Computed values

1. Tl2ZrF6 in P-3m1, at 2.5 GPa: r2SCAN (remark: without LO-TO splitting) highest Γ-point phonon frequency 580 cm-1
2. Ga$_{3}$AlCr in R$\bar{3}$m, rhombohedral: PBEsol bulk modulus K 99 GPa
3. Nb$_{2}$S in P4/nmm, tetragonal: BEEF-vdW (remark: without LO-TO splitting) highest Γ-point phonon frequency 301 cm-1
4. Mo$_{4}$NbSi in Amm2, orthorhombic: HSE06 DOS near E$_{F}$ (about ±0.4 eV) 0.595 states/eV per atom, arithmetic mean of the Voigt and Reuss shear moduli 82.11 GPa, isotropic Young's modulus in the Voigt–Reuss–Hill (VRH) scheme 222.2 GPa, maximum zone-centre vibrational frequency of the computational cell 320.2 cm-1, mixing enthalpy with respect to Cmmm Nb$_{5}$Si and Cmmm Mo$_{5}$Si -29.18 meV atom⁻¹, VRH Poisson's ratio 0.353
5. Hg$_{2}$SiTe$_{4}$ in I$\bar{4}$2m, tetragonal: r2SCAN (remark: doubtful) average lattice thermal conductivity at 300 K 0.951 W m⁻¹ K⁻¹, κ$_{ph}$(300 K) perpendicular to the c axis 0.886 W m⁻¹ K⁻¹, c-axis lattice thermal conductivity at 300 K 1.080 W m⁻¹ K⁻¹
6. ordered Zn$_{0.2}$Cd$_{0.8}$S$_{0.4}$Se$_{0.6}$ in R3m, rhombohedral, (0001) in-plane biaxial strain of +2%, no out-of-plane cell relaxation: LDA calculated E$_{gap}$ 0.44 eV
7. In$_{2}$NiAgAu$_{2}$ in C2, monoclinic: HSE06 average volume per atom 18.4 Å³ per atom
8. LiMgTlF4 in I4mm: HSE06 calculated E$_{gap}$ 4.79 eV
9. MgNiRuZr in F$\bar{4}$3m, cubic: PBEsol average volume per atom 15.3 Å³ per atom
10. IrRu in P$\bar{6}$m2, hexagonal: PBEsol phonon-limited in-plane resistivity ρ$_{ab}$ at 300 K 8.201 μΩ-cm, c-axis ρ$_{e}$-ph at 300 K 7.739 μΩ-cm, λ 0.430, electron mean free path (EMFP) at 300 K 6.957 nm
11. VCsBr$_{6}$ in C2/m, monoclinic: HSE06 average volume per atom 38.7 Å³ per atom
12. WTa$_{2}$B$_{4}$ in Immm, orthorhombic: SevenNet-l3i5 (machine-learned potential) arithmetic mean of the Voigt and Reuss shear moduli 88.96 GPa, isotropic Young's modulus in the Voigt–Reuss–Hill (VRH) scheme 242.4 GPa, VRH Poisson's ratio 0.362, longitudinal wave velocity of the polycrystalline aggregate 5.495 km/s, shear sound speed (polycrystalline) 2.553 km/s, elastic Debye temperature θ$_{D}$ 394.2 K